Simulation summary

Task: estimate the vdW-DF2 result for a neutral vanadium self-interstitial in hexagonal NbVMo₂S₈ in P-6m2, hexagonal (36-atom cell, from the pure elements) (remark: doubtful: it includes the strain energy of another functional's geometry).
Answer: formation energy E_f -0.68 eV

Q: What does r2SCAN meta-GGA give for the (100) facet of D022 VAl₃ in I4/mmm, tetragonal (9.4 Å film)?
A: The electronic density of states near the Fermi level (within about 0.2 eV) is 0.592 states/eV per atom.

Task: estimate the PET-OMat-S (machine-learned potential) result for monoclinic Sc₂AlN₃ in C2/m, monoclinic.
Answer: volume 10.6 A^3/atom

Q: What does r2SCAN meta-GGA give for the (100) facet of tetragonal AlSb in I-4m2, tetragonal (10.9 Å film) (remark: doubtful: it includes the strain energy of another functional's geometry)?
A: The specific surface energy is 0.48 J/m^2.